1. Rb2KInBr4 [P2/m]: rMS-RPBEl (remark: doubtful) me* 0.72 m_e
2. ScBiS3 [R3c, no. 161]: mTASK me* 0.79 m_e
3. Pb3Ge2S2Se3 [R3m, no. 160]: HSE06 me* 0.20 m_e
4. YGa4AlP6 [P3m1, no. 156]: vdW-DF3-opt1 (remark: doubtful) me* 0.97 m_e
5. Ge5SiN8 [R-3m, no. 166]: M11-L me* 0.40 m_e
6. Al4Se3S [Cm]: LDA (remark: doubtful) me* 0.40 m_e
7. PbSbNO2 [Ima2, no. 46]: PBEsol (remark: doubtful: the gap is so narrow that the bands may be inverted) me* 1.21 m_e
8. Cd5ZnTe4Se2 [Cm, no. 8]: LDA me* 0.04 m_e
9. YSc4InN6 [Pm]: PBEsol me* 0.25 m_e
10. Ag5BrI4 [I4/mmm, no. 139]: mBEEF (remark: doubtful) me* 0.33 m_e
11. RbBaCO3F [P-6m2, no. 187]: r²SCAN me* 0.58 m_e
12. CaLaZnNbO6 [P1, no. 1]: PBEsol (remark: doubtful) me* 1.50 m_e
13. ZrRhP [F-43m, no. 216]: MS0 me* 0.40 m_e
14. BaHBr2 [P2/m, no. 10]: r²SCAN (remark: doubtful) me* 0.54 m_e
15. Ba3Se2Te [P-3m1, no. 164]: LDA me* 0.37 m_e
16. Al4P3As [P3m1]: r²SCAN me* 0.33 m_e
17. Ga2AlPAs2 [Cm, no. 8]: r²SCAN (remark: doubtful) me* 0.23 m_e
18. SrCaTe6 [P-4, no. 81]: r²SCAN me* 0.32 m_e
19. Be4Se3O [P-43m, no. 215]: mBEEF me* 0.41 m_e
20. CaIn2O4 [Fd-3m]: LAK me* 0.31 m_e
21. MgTiRhGa [F-43m, no. 216]: r²SCAN me* 1.64 m_e
22. Ba2CaZnO4 [Cmmm]: r²SCAN+D4 me* 0.36 m_e
23. Tl2HSCl [P4mm, no. 99]: PBEsol me* 0.25 m_e
24. BeZnGe2As4 [I-42m, no. 121]: HSE06 me* 0.13 m_e